First-principles data

compound; system; theory; remark; binding energy Eb of the antimony 3d5/2 level with respect to the vacuum level of the surface without adsorbates (calibrated to one measured line) [eV]
hydroxyl-terminated α-Al₂O₃(0001) at a bridging OH coverage of 15.3 nm⁻²; "Sb atom (in C4H10O2Sb; bonded to 2 O, and to O of the surface) of the adsorbed product of the step O-H* + Sb(OEt)3 → O-Sb(OEt)2* + EtOH, adsorbed at a surface density of 0.73 × 10¹⁴ per cm²"; PBEsol ΔSCF on r2SCAN+rVV10 geometries; "its lab check passed, but had no case like this; its calibration, in a metal, may not carry over; the product may have lower forms; less sure, as electrons probably drifted into a level that the hole pulls down"; 534.20